Computed values

compound & symmetry & case & functional & result \\
\hline
Ni$_6$FeMn & #225 & Zn dopant on a Mn site, 1 in 4 & DFT-PBEsol & substitution energy E$_{sub}$ -0.2 eV \\
Al$_4$NiCoRu$_2$ & #166 & neutral Co antisite on the Al site (14-fold site), 32-atom cell, from the pure elements & DFT-PBEsol & defect formation energy 2.3 eV \\
PtSeTe & Cm & S substituting for Se (site 2 of 3), 1 in 9 & DFT-PBEsol & substitution energy E$_{sub}$ 0.1 eV \\
AlScO$_3$ & #8 & - & MACE-MPA-0 (machine-learned potential) & formation energy from the elements -3.3 eV per atom \\
NbTa$_2$K$_3$O$_9$ & #123 & neutral Nb antisite on the Ta site, 30-atom cell, from the pure elements & DFT-PBEsol & defect formation energy 0.7 eV \\
WNbSi$_4$(100) surface & #65 & 4.6 Å film & MACE-MPA-0 (machine-learned potential) & surface energy 1.7 J m-2 \\
ZrNa$_3$F$_8$ & #63 & neutral vacant F site (next to 1 Na and 1 Zr), 24-atom cell, from the pure elements & DFT-PBE & defect formation energy 1.1 eV \\
YScPb & I4/mmm & (100) surface, 6.7 Å film & DFT (r2SCAN) & DOS within ~0.2 eV of E$_F$ 1.239 states/eV per atom \\